Simulation summary

Within HSE06 hybrid DFT, the (10-10) surface of Mn3Rh2Pt [P-3m1, no. 164] (11.1 Å thick film) is found to have a calculated band gap of 0.00 eV.
Within HSE06 hybrid DFT, a neutral V_Sb center in Zr3Ni4Sb2As2 [Fmm2, no. 42] (33 atoms per supercell) is found to have a calculated widest gap near the Fermi level of 0.244 eV and a calculated gap between filled and empty levels of 0.000 eV.
Within r2SCAN+SOC, V substituting for Ta in Ta2MoMn [P4/mmm] (1 in 16) is found to have a substitution energy of 0.38 eV.
Within HSE06 hybrid DFT, Zr4CO [P2/m] is found to have a calculated band gap of 0.00 eV.
A P_Si center (site 5 of 5) in Sn5Ge2Si5 [P3m1, no. 156] (1-in-15 replacement) was studied in DFT (PBEsol), where its density of states within about 0.4 eV of the Fermi level equals 0.150 states/eV per atom.
Within HSE06 hybrid DFT, a neutral La interstitial in LaPt3Al2 [Cmcm] (24-atom cell) is found to have a density of states within about 0.4 eV of the Fermi level of 0.363 states/eV per atom.
Within r2SCAN+rVV10, the (110) surface of Sr2Mn2SnO8 [C2/m, no. 12] (15.5 Å thick film) is found to have a largest spin moment on one atom of 2.618 μB.
Within DFT (PBEsol), the (100) surface of CaRh2Ge2 [I4/mmm, no. 139] (8.2 Å thick film) is found to have a work function of 4.20 eV.
Within HSE06 hybrid DFT, the (010) surface of strontium arsenide [Immm, no. 71] (11.9 Å thick film) is found to have an ionization potential of 3.32 eV.
Within DFT-LDA, the (010) surface of PuOsB4 [Cmmm] (4.7 Å film) (remark: not the ground state) is found to have a surface energy of 3.18 J/m2.
The (001) surface of Ti3Zn2O [P4132, no. 213] (6.7 Å thick film) was studied in WC, where its density of states within about 0.2 eV of the Fermi level equals 0.907 states/eV per atom.
A neutral V_Se center in KCuSe [P63/mmc, no. 194] (24 atoms per supercell, pure elements as reference) was studied in r2SCAN meta-GGA, where its formation energy equals 4.72 eV.
Within HISS, the (100) surface of YSc2N3 [Pmmn, no. 59] (8.1 Å thick film) is found to have a calculated smallest direct gap of 1.247 eV.
D024 ZrPt3 [P63/mmc] was studied in r2SCAN meta-GGA, where its lattice constant a equals 5.688 Å, its lattice constant c equals 9.296 Å, its density equals 17.25 g/cm³, its mean distance to the nearest neighbour equals 2.818 Å and its shortest distance between two atoms equals 2.784 Å. In the lab, it shows a = 5.644, c = 9.229 Å (hexagonal).
Within PBEsol+DMFT, V3PtS7Te [R3m, no. 160] is found to have a largest lasting moment of a d shell in the paramagnet of 0.900 μB, a largest instantaneous moment of a d shell of 1.972 μB and a mass enhancement of the quasiparticles of 1.896.
Within PET-OMat-S (machine-learned potential), the (100) surface of VNi3 [Pmmn, no. 59] (8.1 Å thick film) is found to have a surface energy of 2.33 J/m2.
CoSeS [P213, no. 198] was studied in r2SCAN meta-GGA, where its lattice constant a equals 5.629 Å, its density equals 6.331 g/cm³, its mean distance to the nearest neighbour equals 2.325 Å and its shortest distance between two atoms equals 2.297 Å.
The (100) surface of TaRh2Zn [I4/mmm, no. 139] (10.2 Å thick film) was studied in r2SCAN+SOC, where its density of states within about 0.2 eV of the Fermi level equals 0.683 states/eV per atom.
Within PBEsol+DMFT, BaTi4O6 [P4/mmm, no. 123] is found to have a largest lasting moment of a d shell in the paramagnet of 0.251 μB and a largest instantaneous moment of a d shell of 1.464 μB.
Sn2ZnO3 [Pmmn, no. 59] was studied in r2SCAN+rVV10, where its lattice constant a equals 3.782 Å, its lattice constant b equals 11.40 Å and its lattice constant c equals 4.695 Å.
Within DFT (PBEsol), the (100) surface of SrCo2PAs [I4mm, no. 107] (7.6 Å thick film) is found to have a surface energy of 1.23 J/m2.
A neutral V_Sc center in Sc3Pd2Al3Si [P31m, no. 157] (54 atoms per supercell) was studied in DFT (PBEsol), where its density of states within about 0.4 eV of the Fermi level equals 0.469 states/eV per atom.
Within r2SCAN meta-GGA, the (110) surface of MoMn2Ga [P4/mmm] (8.4 Å film) (remark: doubtful) is found to have a surface energy of 1.66 J/m2.
Within PET-MAD-S 1.6 (machine-learned potential), PtCu3Zn [C2/m] is found to have a volume of 12.7 Å³/atom.
Fr2TaSCl5 [I4mm, no. 107] was studied in r2SCAN meta-GGA, where its calculated widest gap near the Fermi level equals 2.689 eV and its calculated gap between filled and empty levels equals 2.689 eV.
A neutral O vacancy (next to 3 Ti and 1 V) in Ti2VO5 [C2/c] (32-atom cell, from the pure elements) was studied in HSE06 hybrid DFT (remark: doubtful: it includes the strain energy of another functional's geometry), where its formation energy equals 5.53 eV.
A neutral Li_i center in ZrW2MoS8 [Cm, no. 8] (24 atoms per supercell) was studied in r2SCAN+D3(BJ) (remark: doubtful: the cells may differ in a second way, such as a distortion that only some of them made, so their differences needn't come from the stated change), where its density of states within about 0.4 eV of the Fermi level equals 0.206 states/eV per atom.
Within DFT-LDA, the (010) surface of K3Na2I5 [Immm] (10.3 Å film) is found to have an ionization potential of 5.92 eV.
Within r2SCAN+D3(BJ), As substituting for Sb in Sb2STe2 [R-3m] (1 in 14) is found to have a lattice constant a of 4.137 Å, a lattice constant c of 29.93 Å, a mean distance from the doped site to its 6 nearest neighbours of 2.883 Å and a change in volume per atom of -0.724 %.
A N_C center in Zr3V3C [Fd-3m, no. 227] (1-in-4 replacement) was studied in HSE06 hybrid DFT, where its substitution energy equals -2.37 eV.
TaNi5 [P2/m, no. 10] was studied in SevenNet-0 (machine-learned potential), where its bulk modulus equals 225 GPa.
Within DFT-LDA, the (100) surface of HgZn2S3 [Imm2] (5.8 Å film) is found to have a calculated band gap of 1.68 eV.